Computed values

Crystal, Symmetry, Case, Functional, Shortest Mo nearest-neighbor distance [Å]
MoAs2, C2/m, started as C2/m, r2SCAN, 2.578